Calculated properties

formula & case & method & remark & result \\
\hline
2H-WS$_2$:V (P63/mmc, [V] = 3.7×10²⁰ cm⁻³, 2% of W sites) & ordered uncharged dopants in a bulk layered crystal, r2SCAN+rVV10-optimized lattice of the undoped material, spin-orbit effects ignored & TASK on r²SCAN+rVV10 geometries & the same calculation in HSE06 missed its lab check & optical effective mass of the holes 0.701 m_e; unscreened plasma energy 0.850 eV \\
decomposition of surface-bound CH$_3$C to surface-bound CH$_2$C and hydrogen adatom on Ir(111) & - & harmonic transition-state theory on RPBE//rev-vdW-DF2 & - & log10 of the forward rate constant in s⁻¹ (200 °C) 2.2; log10 of the forward rate constant in s⁻¹ (300 °C) 4.1; log10 of the forward rate constant in s⁻¹ (400 °C) 5.4; log10 of the backward rate constant in s⁻¹ (300 °C, per site at unit coverages) 6.7 \\
the gas-phase ion-pair formation e⁻ + SO2(OH) → SO2⁺ + OH⁻ + e⁻ & - & r²SCAN-D4//ωB97X-D3(BJ) & not checked against measurements & thermochemical threshold energy at 0 K 11.82 eV \\
SiH3SiH2 adsorbed on Ni/Si-terminated NiSi(111) precovered with 1.9 acac per nm² & 1.54 nm² cell, acac: acetylacetonate & RPBE//rev-vdW-DF2 & the same calculation in rev-vdW-DF2 missed its lab check on clean surfaces & formation energy (against SiH4(g) and H2(g)) 0.03 eV \\